DFT results

Formula; Symmetry; Case; Method; Remark; Result
low-density a-InGaZnO4 model with ρ = 5.53 g·cm⁻³; -; O atom (bonded to 2 In and 1 Ga at 1.84 to 2.16 Å), defect-free, quenched sample 4; HSE06 on r2SCAN geometries; "such values missed their lab check; a learned potential made the glass"; nuclear quadrupole coupling constant C_Q of ¹⁷O 4.84 MHz
XeF2 on hydroxyl-covered rutile SnO2 (110) with μ1-OH and bridging OH densities of 4.7 and 4.7 nm⁻², respectively; -; coverage 0.78 per nm², intact; rev-vdW-DF2//r2SCAN+rVV10; "not checked against measurements; depends on the slab's thickness"; electronic adsorption energy ΔE_ads, exothermic negative -0.36 eV
surface of dried amorphous SiO2, with exposed Si atoms under strain and 1.4 free OH per square nanometre; -; S atom (bonded to 2 H, and to Si of the surface) of intact adsorbed H2S, coverage 0.69 per nm²; r2SCAN on r2SCAN+rVV10 geometries; "one small patch, and a learned potential made the glass; the surface is metastable, as it has a lower form"; "initial-state Bader charge of S (no core hole) -0.03 e; Bader charge on core-ionised S, counting the hole's positive charge -0.06 e; adsorbate's uptake of Bader electrons in response to core ionisation (overstates the charge transfer) 0.18"
Mo; Im-3m; Bi substituting for Mo at the (112) coherent twin boundary; RPBE on r2SCAN geometries; not checked against measurements; segregation energy at the site closest to the fault plane (negative = bound) -0.392 eV
amorphous MoO3 slab with a surface OH density of 4.1 per nm², modeling the native oxide on molybdenum; -; reaction SiMe2(NMe2)2 → SiMe2(NMe2)* + NMe2* (SiMe2(NMe2)2 = bis(dimethylamino)dimethylsilane), 1.46 nm² cell; r2SCAN+rVV10; "this method missed its lab check on barriers; a structure isn't fully relaxed; an electron probably moves on adsorption; one patch of a glass that a learned potential made; the adsorbed molecule is an ion"; Ea from the adsorbed state 1.01 eV
rupture of the Si–N bond of Si(OH)3-NH2 (a molecular model of silicon nitride) by the HF2⁻ anion together with the NH4⁺ cation in water; -; 3 further explicit waters, etchant at 1 mol/L, its parts already together, associative path; r2SCAN-D4/SMD//B3LYP-D4; this method missed its lab check; "reactant-complex free energy at 25 °C, referenced to the free reactants -11.6 kJ/mol; ΔG‡(TS1) vs. separated reactants (Si–F formation, 25 °C) 8.4 kJ/mol; ΔGIM relative to the sum of the isolated reactants (adduct intermediate, T = 25 °C) -41.7 kJ/mol; Gibbs free energy of TS2 (Si–N bond cleavage) relative to the separated reactants at 25 °C -25.7 kJ/mol; ΔG of the product complex vs. separated reactants (25 °C) -56.5 kJ/mol"
TaNiB; Cmcm; r2SCAN structure, axes c < a < b; r2SCAN; -; "G/A (ballistic) across (001) 0.500 ×10¹⁵ S/m²; G/A (ballistic) across (100) 0.562 ×10¹⁵ S/m²; G/A (ballistic) across (010) 0.237 ×10¹⁵ S/m²; G/A (ballistic) across (110) 0.552 ×10¹⁵ S/m²; G/A (ballistic) across (101) 0.534 ×10¹⁵ S/m²; G/A (ballistic) across (011) 0.489 ×10¹⁵ S/m²"
TiI3 adsorbed on the N/Ti-terminated TiN(100) surface; -; -; optB88-vdW//rev-vdW-DF2; the same calculation in rev-vdW-DF2 missed its lab check on binding energies; "G_ads (harmonic), 10 Pa, 200 °C -2.19 eV; G_ads (harmonic), 10 Pa, 300 °C -1.90 eV; G_ads (harmonic), 10 Pa, 400 °C -1.61 eV"